Calculated properties

wurtzite AlN [P6₃mc, No. 186], Hᵢ-Ga_Al complex, charge 0, spin 1/2, about Cs symmetry, nucleus: Al with 4 N at 1.88 to 1.90 Å, 3.97 Å from the atom with the most spin, mean of 2 alike by PBEsol on HSE06 geometries (remark: this charge is never the stable one) -> quadrupole coupling eQVzz/h of ²⁷Al 1.74 MHz, net spin on the atom (in its Voronoi cell) 0.012 electrons
alpha-Al₂O₃, Ta_Al, charge -3, spin 1/2, about C1 symmetry, nucleus: Al with 6 O at 1.72 to 2.02 Å, 3.5 Å from the atom with the most spin by r2SCAN on HSE06 geometries (remark: this charge is never the stable one) -> quadrupole coupling eQVzz/h of ²⁷Al -10.1 MHz, net spin on the atom (in its Voronoi cell) 0.002 electrons